{"formula": "AgCuZnSiTe4", "sg": "I-4", "case": "(103) surface", "xc": "r²SCAN", "surface formation energy [J/m2]": 0.41}